DFT results

initially clean Al(110) surface with F at a coverage of 2.2 × 10¹⁴ cm⁻², recoil ejection of F from the surface, 7.01 eV F recoil perpendicular to and away from the surface, outermost site, 1 F–Al surface bond, cell area 0.90 nm², 0 K, one run; r²SCAN molecular dynamics; sphere-integrated magnetic moment on the F after 6.65 fs: 0.00 Bohr magnetons; sphere-integrated magnetic moment on the F after 14.4 fs: 0.00 Bohr magnetons; sphere-integrated magnetic moment on the F after 21.99 fs: 0.00 Bohr magnetons; sphere-integrated magnetic moment on the F after 32.55 fs: 0.30 Bohr magnetons; sphere-integrated magnetic moment on the F after 44.51 fs: 0.40 Bohr magnetons; sphere-integrated magnetic moment on the F after 55.23 fs: 0.44 Bohr magnetons
clean Ge(100)-p(2×2) buckled-dimer surface after addition of 4.7 HF per nm², recoil ejection of F from the surface, 5.554 eV F recoil perpendicular to and away from the surface, outermost site, 1 F–Ge surface bond, cell area 1.28 nm², 0 K, one run; r²SCAN molecular dynamics; sphere-integrated magnetic moment on the F after 7.55 fs: 0.00 Bohr magnetons; sphere-integrated magnetic moment on the F after 16.39 fs: 0.00 Bohr magnetons; sphere-integrated magnetic moment on the F after 26.89 fs: 0.34 Bohr magnetons; sphere-integrated magnetic moment on the F after 40.39 fs: 0.45 Bohr magnetons; sphere-integrated magnetic moment on the F after 55.39 fs: 0.50 Bohr magnetons
hydroxylated monoclinic HfO2(001), with 7.6 bridging OH per nm², then modified (OH replaced by F: 0.9 per nm²), recoil ejection of F from the surface, kick along the outward normal to the F atom, which has 2 F-Hf bonds to the surface and lies 0.60 Å below the highest atom, 1.06 nm² cell at 0 K, one trajectory after a recoil of 9.518 eV; r²SCAN molecular dynamics (remark: the fragment may still share charge with the slab where its flight was stopped); sphere-integrated magnetic moment on the F after 48.25 fs: 0.00 Bohr magnetons; sphere-integrated magnetic moment on the F after 57.25 fs: 0.20 Bohr magnetons